Formula & Case & Theory & Result \\
\hline
[Hf(SO4)(H2O)7]²⁺ in aqueous solution & square antiprismatic, singlet, ligand bound by 1 sulfuryl O; ligand, in any protonation state: sulfate & B3LYP-D4/C-PCM with no outer waters & r(O–H) for the most positive H 0.972 angstrom; vibrational ZPE 507.2 kJ mol⁻¹; CN of Hf 8 \\
[Au(C2O4)(H2O)]⁻ anion in water & linear, singlet, ligand bound by 1 carboxyl O; ligand, in any protonation state: oxalate & B3LYP-D4/C-PCM with no outer waters & r(O–H) for the most positive H 0.974 angstrom; vibrational ZPE 131.5 kJ mol⁻¹; CN of Au 2 \\
[Hg(H2O)6]²⁺ in aqueous solution & octahedrally coordinated, singlet spin state & B3LYP-D4/C-PCM with no outer waters & r(O–H) for the most positive H 0.972 angstrom; vibrational ZPE 376.8 kJ mol⁻¹; harmonic wavenumber of the symmetric Hg–ligand stretch 297 1/cm; CN of Hg 6 \\
[TaCl2(OH)3(H2O)] species in an aqueous medium & octahedrally coordinated, singlet spin state & B3LYP-D4/C-PCM with no outer waters & r(O–H) for the most positive H 0.972 angstrom; vibrational ZPE 166.2 kJ mol⁻¹; CN of Ta 6 \\
[Sb(C6H4O2)(OH)2]⁻ anion in water & seesaw, singlet, ligand bound by 2 phenolic O; ligand, in any protonation state: catecholate & B3LYP-D4/C-PCM with no outer waters & r(O–H) for the most positive H 0.972 angstrom; vibrational ZPE 292.4 kJ mol⁻¹; CN of Sb 4 \\
[ZrF(OH)(H2O)6]²⁺ in aqueous solution & triangular dodecahedron, spin multiplicity 1 & B3LYP-D4/C-PCM with no outer waters & r(O–H) for the most positive H 0.972 angstrom; vibrational ZPE 432.4 kJ mol⁻¹; CN of Zr 8 \\
[Hf(H2NSO3)(OH)3(H2O)2] species in an aqueous medium & distorted octahedral, singlet, ligand bound by 1 sulfuryl O; ligand, in any protonation state: sulfamate & B3LYP-D4/C-PCM with no outer waters & r(O–H) for the most positive H 0.971 angstrom; vibrational ZPE 333.1 kJ mol⁻¹; CN of Hf 6 \\
[Ga(CH5N)(H2O)5]³⁺(aq) & octahedral, singlet, ligand bound by 1 amine N; ligand, in any protonation state: methylamine & B3LYP-D4/C-PCM with no outer waters & r(O–H) for the most positive H 0.974 angstrom; vibrational ZPE 512.4 kJ mol⁻¹; CN of Ga 6 \\
[Hf(C2H3O2)(OH)4(H2O)]⁻ anion in water & octahedral, singlet, ligand bound by 1 carboxyl O; ligand, in any protonation state: acetate & B3LYP-D4/C-PCM with no outer waters & r(O–H) for the most positive H 0.970 angstrom; vibrational ZPE 322.4 kJ mol⁻¹; CN of Hf 6 \\
[Ni(NH3)5(H2O)]²⁺ in aqueous solution & octahedral, spin multiplicity 3 & B3LYP-D4/C-PCM with no outer waters & r(O–H) for the most positive H 0.970 angstrom; vibrational ZPE 562.9 kJ mol⁻¹; CN of Ni 6 \\
aqueous [Mg(SO4)(H2O)5] & octahedral, singlet, ligand bound by 1 sulfuryl O; ligand, in any protonation state: sulfate & B3LYP-D4/C-PCM with no outer waters & r(O–H) for the most positive H 0.970 angstrom; vibrational ZPE 368.0 kJ mol⁻¹; CN of Mg 6 \\
aqueous [ZnCl(H2O)5]⁺ ion & octahedrally coordinated, singlet spin state & B3LYP-D4/C-PCM with no outer waters & r(O–H) for the most positive H 0.971 angstrom; vibrational ZPE 321.6 kJ mol⁻¹; CN of Zn 6 \\
aqueous [Cu(C6H6NO6)(H2O)]²⁻ ion & roughly tetrahedral, singlet, ligand bound by 1 amine N and 2 carboxyl O; ligand, in any protonation state: nitrilotriacetate & B3LYP-D4/C-PCM with no outer waters & r(O–H) for the most positive H 0.969 angstrom; vibrational ZPE 405.1 kJ mol⁻¹; CN of Cu 4 \\
[Ru(C2H4N4)(H2O)5]³⁺(aq) & octahedral, doublet, ligand bound by 1 ring N, protonated at ring N; ligand, in any protonation state: 3-amino-1,2,4-triazole & B3LYP-D4/C-PCM with no outer waters & r(O–H) for the most positive H 0.974 angstrom; vibrational ZPE 547.7 kJ mol⁻¹; CN of Ru 6 \\
aqueous [Ca(HO2)(H2O)6]⁺ ion & distorted dodecahedral, singlet, ligand bound by 1 O and 1 OH, protonated at coordinated O; ligand, in any protonation state: peroxide & B3LYP-D4/C-PCM with no outer waters & r(O–H) for the most positive H 0.969 angstrom; vibrational ZPE 411.7 kJ mol⁻¹; CN of Ca 8 \\
[Ce(H2PO4)(OH)(H2O)6]²⁺ in aqueous solution & dodecahedral, singlet, ligand bound by 1 phosphoryl O, protonated at phosphoryl O ×2; ligand, in any protonation state: phosphate & B3LYP-D4/C-PCM with no outer waters & r(O–H) for the most positive H 0.973 angstrom; vibrational ZPE 515.4 kJ mol⁻¹; CN of Ce 8 \\
[TaO(C6H4O2)(OH)2(H2O)]⁻ anion in water & distorted octahedral, singlet, ligand bound by 2 phenolic O; ligand, in any protonation state: catecholate & B3LYP-D4/C-PCM with no outer waters & r(O–H) for the most positive H 0.971 angstrom; vibrational ZPE 365.2 kJ mol⁻¹; CN of Ta 6 \\
[NbO(H3SiO4)(OH)2(H2O)2] species in an aqueous medium & distorted octahedral, singlet, ligand bound by 1 O, protonated at O ×3; ligand, in any protonation state: silicate & B3LYP-D4/C-PCM with no outer waters & r(O–H) for the most positive H 0.970 angstrom; vibrational ZPE 330.5 kJ mol⁻¹; CN of Nb 6 \\
aqueous [Bi(C2O4)(H2O)6]⁺ ion & square antiprismatic, singlet, ligand bound by 2 carboxyl O; ligand, in any protonation state: oxalate & B3LYP-D4/C-PCM with no outer waters & r(O–H) for the most positive H 0.972 angstrom; vibrational ZPE 442.3 kJ mol⁻¹; CN of Bi 8 \\
aqueous [Ni(C5H5N)(H2O)5]²⁺ & octahedral, triplet, ligand bound by 1 ring N; ligand, in any protonation state: pyridine & B3LYP-D4/C-PCM with no outer waters & r(O–H) for the most positive H 0.971 angstrom; vibrational ZPE 565.6 kJ mol⁻¹; CN of Ni 6 \\
aqueous [Co(HO2)3(H2O)3]⁻ & octahedral, quartet, ligand bound by 3 O, protonated at O ×3; ligand, in any protonation state: peroxide & B3LYP-D4/C-PCM with no outer waters & r(O–H) for the most positive H 0.969 angstrom; vibrational ZPE 324.7 kJ mol⁻¹; CN of Co 6 \\
[SiF2(OH)2] species in an aqueous medium & tetrahedral configuration, multiplicity 1 & B3LYP-D4/C-PCM with no outer waters & r(O–H) for the most positive H 0.970 angstrom; vibrational ZPE 88.6 kJ mol⁻¹; CN of Si 4 \\
aqueous HPO4²⁻ ion & singlet, protonated at phosphoryl O; ligand, in any protonation state: phosphate & B3LYP-D4/C-PCM with no outer waters & r(O–H) for the most positive H 0.970 angstrom; vibrational ZPE 65.9 kJ mol⁻¹ \\
aqueous [B(C2H4NO2)(OH)3]⁻ & tetrahedral, singlet, ligand bound by 1 amine N; ligand, in any protonation state: glycinate & B3LYP-D4/C-PCM with no outer waters & r(O–H) for the most positive H 0.967 angstrom; vibrational ZPE 309.5 kJ mol⁻¹; CN of B 4 \\
aqueous [Mg(OH)(H2O)5]⁺ ion & octahedrally coordinated, singlet spin state & B3LYP-D4/C-PCM with no outer waters & r(O–H) for the most positive H 0.970 angstrom; vibrational ZPE 346.4 kJ mol⁻¹; CN of Mg 6 \\
aqueous [Au(C5H7O2)(H2O)] & linear, singlet, ligand bound by 1 C; ligand, in any protonation state: acetylacetonate & B3LYP-D4/C-PCM with no outer waters & r(O–H) for the most positive H 0.973 angstrom; vibrational ZPE 354.9 kJ mol⁻¹; CN of Au 2 \\
aqueous [Ba(HO2)(OH)(H2O)6] & distorted dodecahedral, singlet, ligand bound by 1 O, protonated at O; ligand, in any protonation state: peroxide & B3LYP-D4/C-PCM with no outer waters & r(O–H) for the most positive H 0.970 angstrom; vibrational ZPE 437.9 kJ mol⁻¹; CN of Ba 8 \\
[Y(C6H5O7)(H2O)5] species in an aqueous medium & dodecahedral, singlet, ligand bound by 1 alcohol OH and 2 carboxyl O, protonated at coordinated alcohol O; ligand, in any protonation state: citrate & B3LYP-D4/C-PCM with no outer waters & r(O–H) for the most positive H 0.970 angstrom; vibrational ZPE 624.6 kJ mol⁻¹; CN of Y 8 \\
aqueous [WO(C6H6O7)(OH)2] & distorted octahedral, singlet, ligand bound by 1 alcohol O and 2 carboxyl O, protonated at carboxyl O ×2; ligand, in any protonation state: citrate & B3LYP-D4/C-PCM with no outer waters & r(O–H) for the most positive H 0.979 angstrom; vibrational ZPE 421.5 kJ mol⁻¹; CN of W 6 \\
[TiO(C2H5NO2)(H2O)4]²⁺ in aqueous solution & distorted octahedral, singlet, ligand bound by 1 carboxyl O, protonated at amine N; ligand, in any protonation state: glycinate & B3LYP-D4/C-PCM with no outer waters & r(O–H) for the most positive H 0.972 angstrom; vibrational ZPE 487.2 kJ mol⁻¹; CN of Ti 6 \\
[Si(C2H4NO2)(OH)3] species in an aqueous medium & trigonal bipyramidal, singlet, ligand bound by 1 amine N and 1 carboxyl O; ligand, in any protonation state: glycinate & B3LYP-D4/C-PCM with no outer waters & r(O–H) for the most positive H 0.969 angstrom; vibrational ZPE 304.7 kJ mol⁻¹; CN of Si 5 \\
aqueous [TiF5(H2O)]²⁻ ion & S = 1/2 state in an octahedral environment & B3LYP-D4/C-PCM with no outer waters & r(O–H) for the most positive H 0.971 angstrom; vibrational ZPE 84.4 kJ mol⁻¹; CN of Ti 6 \\